Computed values

[DFT (r2SCAN)] InGa7 (I4/mmm): E_form = 0.1 eV per atom